Calculated properties

## Ca2MgPd3As4 (space group P-4m2)
r2SCAN results
reflectivity (450 nm): 32 %
reflectivity (550 nm): 31 %
reflectivity (633 nm): 42 %
reflectivity (650 nm): 46 %

## Sr4Ga2Bi5 (space group P2/m)
r2SCAN+rVV10 results
reflectivity (450 nm): 49 %
reflectivity (550 nm): 49 %
reflectivity (633 nm): 46 %
reflectivity (650 nm): 44 %

## Pb2BiAuTe2S3 (space group Pmmn)
r2SCAN+rVV10 results
reflectivity (450 nm): 47 %
reflectivity (550 nm): 42 %
reflectivity (633 nm): 39 %
reflectivity (650 nm): 38 %

## HfIr (space group P21/m)
r2SCAN results
reflectivity (450 nm): 45 %
reflectivity (550 nm): 49 %
reflectivity (633 nm): 53 %
reflectivity (650 nm): 54 %

## LaY2Ge4 (space group Immm)
r2SCAN results
reflectivity (450 nm): 48 %
reflectivity (550 nm): 40 %
reflectivity (633 nm): 46 %
reflectivity (650 nm): 47 %

## Hf2Ta2AlC3 (space group P63/mmc)
r2SCAN results
reflectivity (450 nm): 49 %
reflectivity (550 nm): 48 %
reflectivity (633 nm): 56 %
reflectivity (650 nm): 57 %

## La2Pd2SnP (space group P-6m2)
r2SCAN results
reflectivity (450 nm): 39 %
reflectivity (550 nm): 42 %
reflectivity (633 nm): 42 %
reflectivity (650 nm): 42 %

## CuAg9 (space group Cmmm)
r2SCAN results
reflectivity (450 nm): 76 %
reflectivity (550 nm): 92 %
reflectivity (633 nm): 97 %
reflectivity (650 nm): 97 %

## CaLa4S5 (space group I4/m)
r2SCAN+rVV10 results
reflectivity (450 nm): 15 %
reflectivity (550 nm): 13 %
reflectivity (633 nm): 48 %
reflectivity (650 nm): 55 %

## PdPt2Cu2 (space group Cmmm)
r2SCAN results
reflectivity (450 nm): 60 %
reflectivity (550 nm): 67 %
reflectivity (633 nm): 71 %
reflectivity (650 nm): 72 %

## Sr5Au6 (space group Cmmm)
r2SCAN results
reflectivity (450 nm): 43 %
reflectivity (550 nm): 41 %
reflectivity (633 nm): 46 %
reflectivity (650 nm): 48 %

## CaIr2Ga9 (space group P6/mmm)
r2SCAN results
reflectivity (450 nm): 59 %
reflectivity (550 nm): 60 %
reflectivity (633 nm): 58 %
reflectivity (650 nm): 57 %

## RhZn6 (space group Fm-3m)
r2SCAN results
reflectivity (450 nm): 51 %
reflectivity (550 nm): 41 %
reflectivity (633 nm): 58 %
reflectivity (650 nm): 56 %

## LaSc5Ru4 (space group P4/mmm)
r2SCAN results
reflectivity (450 nm): 42 %
reflectivity (550 nm): 46 %
reflectivity (633 nm): 46 %
reflectivity (650 nm): 47 %

## Pd8Se2S (space group C2/m)
r2SCAN results
reflectivity (450 nm): 51 %
reflectivity (550 nm): 52 %
reflectivity (633 nm): 56 %
reflectivity (650 nm): 57 %

## Ti5Au2C3 (space group R-3m)
r2SCAN results
reflectivity (450 nm): 49 %
reflectivity (550 nm): 50 %
reflectivity (633 nm): 47 %
reflectivity (650 nm): 46 %